When CuPO3F (space group P-1) is calculated with r²SCAN, the energy separation from the first inflection point to the first maximum is 0.6 eV.